Crystal & Space group & Theory & Density of states within about 0.4 eV of the Fermi level [states/eV per atom] \\
\hline
Ti3Ta3Al2C4 & P-3m1, trigonal & DFT-LDA & 0.325 \\